Simulation summary

r²SCAN gives LiYPd2P2 (space group P-3m1) an ε″ (interband, 0.5 eV) of 32, an ε″ (interband, 0.75 eV) of 21, an ε″ (interband, 1 eV) of 15, an ε″ (interband, 1.25 eV) of 9.5, an ε″ (interband, 1.5 eV) of 7.7 and an ε″ (interband, 2 eV) of 4.5.